{"compound": "the reaction Al(CH3)3* → Al(CH3)2* + CH3* on Al/Ni-terminated NiAl(110) precovered with 7.5 CH3 per nm²", "system": "0.94 nm² cell", "method": "harmonic transition-state theory on r2SCAN+rVV10//rev-vdW-DF2", "remark": "the same calculation in rev-vdW-DF2 missed its lab check on clean surfaces' barriers; the layer rearranges into a higher form than its reference, and a lower one may exist; an adsorbed state may be short-lived; the layer rearranges into a lower form than its reference; the layer has a lower arrangement that the search missed; the barrier may be too high, as the path starts above the reactants' lowest state; the saddle has no imaginary mode on a rigid slab", "common logarithm of the rate constant of the back reaction in s⁻¹ per site, at 300 °C and unit coverages": 3.1}